Computed values

Formula; Space group; System; Functional; Remark; Result
orthorhombic WO3; Pbcn, no. 60; under 4 GPa pressure; r²SCAN+SOC; doubtful: the result may have an error that comes from the set-up or the analysis; hole mass (harmonic mean over directions) 1.805 m_e
orthorhombic ordered Mg0.5Zn0.25Hg0.25Te; Aem2, no. 39; -; DFT (PBEsol); -; "hole mass (harmonic mean over directions) 0.253 m_e; energy relative to the Pm order 0.745 meV/atom"
orthorhombic IF5; Cmc21, no. 36; -; DFT (LDA); doubtful; hole mass (harmonic mean over directions) 2.005 m_e
monoclinic CaCd2S3; C2/m, no. 12; -; DFT (LDA); -; hole mass (harmonic mean over directions) 0.466 m_e
KAg3CdC6N6; P312; +1.5% biaxial strain in the (0001) plane; DFT (r2SCAN); -; "hole mass (harmonic mean over directions) 0.957 m_e; energy relative to the unstrained cell 0.086 meV/atom; mean in-plane stress, positive in tension 0.211 GPa"
monoclinic Cu2ZnSiSSe3; Cm, no. 8; -; DFT (r2SCAN); -; "hole mass (harmonic mean over directions) 0.394 m_e; median energy of the optical transitions 5.170 eV"
Ag3VSSe3; R3m; -; DFT (PBEsol); -; "hole mass (harmonic mean over directions) 0.599 m_e; shear modulus (Hill average) 10.57 GPa; Young's modulus (Hill average) 28.03 GPa; elastic constant C11 38.22 GPa; elastic constant C12 17.18 GPa"
orthorhombic Na2SiAsP; Ima2, no. 46; -; mTASK; -; hole mass (harmonic mean over directions) 1.262 m_e
monoclinic ordered Cs0.5K0.5IO3; Pm, no. 6; (001) in-plane biaxial strain of -0.75%; DFT (PBEsol); -; "hole mass (harmonic mean over directions) 0.573 m_e; energy relative to the unstrained cell 0.610 meV/atom; mean in-plane stress, positive in tension -0.497 GPa"
monoclinic BiCrBr6; C2, no. 5; -; r²SCAN+rVV10; -; "hole mass (harmonic mean over directions) 2.426 m_e; largest spin moment on one atom 2.944 μB"
orthorhombic C2H6Br5SeTa; Cmc21, no. 36; (100) in-plane biaxial strain of -0.8%; optB88-vdW; doubtful; hole mass (harmonic mean over directions) 2.186 m_e
tetragonal K2CuAuI6; I4/mmm, no. 139; -; DFT (r2SCAN); -; hole mass (harmonic mean over directions) 0.303 m_e
NaPbTiBiO6; F-43m; -; mBJ; doubtful; hole mass (harmonic mean over directions) 1.824 m_e
cubic perovskite KNbO3; -; under 4 GPa pressure; hybrid DFT (HSE06); doubtful; hole mass (harmonic mean over directions) 1.361 m_e
MnGe4S5; I4; -; DFT (r2SCAN); not the ground state; "hole mass (harmonic mean over directions) 0.430 m_e; elastic constant C11 69.59 GPa; elastic constant C12 3.50 GPa; elastic constant C13 -6.33 GPa; elastic constant C33 75.95 GPa; elastic constant C44 -33.28 GPa"
cubic SiC2N4; Pn-3m, no. 224; -; DFT (r2SCAN); doubtful; hole mass (harmonic mean over directions) 0.866 m_e